{"formula": "MnFeO2(OH)", "sg": "Pmmn", "xc": "r²SCAN+U+rVV10", "atomic volume [Å^3/atom]": 10.9}
{"formula": "Sr2YBiSe5", "sg": "Pnma, no. 62", "xc": "r²SCAN+rVV10", "E_f [eV atom⁻¹]": -1.77}
{"formula": "W3C2", "sg": "P63/mcm, no. 193", "xc": "r2SCAN", "total magnetic moment per atom [Bohr magnetons per atom]": 0.00}
{"formula": "PbNi2HfO6", "sg": "R3, no. 146", "xc": "r²SCAN+U", "E_f [eV atom⁻¹]": -1.94}
{"formula": "Ti2TaC", "sg": "P21/m, no. 11", "xc": "r2SCAN", "mass density [g cm⁻³]": 8.33, "E_compound − E_competing phases [meV/atom]": 42, "cohesive energy [eV atom⁻¹]": 6.76, "DOS at EF [per eV per atom]": 0.82}
{"formula": "Ti2GeO5", "sg": "Imma", "xc": "r²SCAN+U", "E_compound − E_competing phases [meV/atom]": 35, "DOS at EF [per eV per atom]": 0.02}
{"formula": "CuInZrTe4", "sg": "P3m1, no. 156", "xc": "r²SCAN+rVV10", "mass density [g cm⁻³]": 6.03, "E_compound − E_competing phases [meV/atom]": 47, "cohesive energy [eV atom⁻¹]": 3.85, "DOS at EF [per eV per atom]": 0.30}
{"formula": "K3CuSb2", "sg": "P21, no. 4", "xc": "r2SCAN", "calculated energy band gap [eV]": 1.01}
{"formula": "RuTeSe5", "sg": "P-1, no. 2", "case": "spin polarization neglected", "xc": "r²SCAN+rVV10", "E_f [eV atom⁻¹]": -0.08}
{"formula": "BaCr5Fe3", "sg": "C2/m, no. 12", "xc": "r2SCAN", "maximum local magnetic moment [μ_B]": 2.98, "saturation magnetisation μ_0M_s [T]": 0.00, "unsigned degree of spin polarisation at EF [%]": 0.00}
{"formula": "PdGa2O5", "sg": "C2/m", "xc": "r2SCAN", "mass density [g cm⁻³]": 5.62, "E_compound − E_competing phases [meV/atom]": 11, "cohesive energy [eV atom⁻¹]": 4.46}
{"formula": "ZnMn3Ti2O8", "sg": "Imm2, no. 44", "xc": "r²SCAN+U", "calculated energy band gap [eV]": 0.81}
{"formula": "CuBeAlWN4", "sg": "I-4, no. 82", "xc": "r2SCAN", "compression modulus [GPa]": 194}
{"formula": "Sr2YbSi3O9", "sg": "C2/c, no. 15", "xc": "HSEsol", "E_f [eV atom⁻¹]": -3.18}
{"formula": "TiVZn6", "sg": "Fm-3m", "case": "double counting: fixed, bands: r2scan, kelvin: 600", "xc": "r²SCAN+DMFT at 600 K with a fixed double counting", "share of the density of states projected onto magnetic ions at the poorer gap edge in dynamical mean-field theory (0 if there is no gap or a wide band sets it) [%]": 0.00}
{"formula": "Zn2Ti2O5", "sg": "C2/m", "xc": "r²SCAN+U", "calculated energy band gap [eV]": 1.35}